hexagonal Mo3Au2N2 (P63/mmc, #194)
functional: r2SCAN meta-GGA
E_f: -0.20 eV/atom

Ta2WC3 (P63mc)
functional: r2SCAN meta-GGA
E_f: -0.46 eV/atom